DFT (r2SCAN) gives scandium orthoniobate (C2/m, #12) an atomic volume of 15.1 Å3/atom.